compound & space group & case & method & local magnetic moment on W [μB] & defect relaxation volume [Å^3] & nearest W–Al separation [Å] \\
\hline
aluminium & #225 & substitutional W impurity & DFT-r2SCAN & 0 & -3.5 & 2.78 \\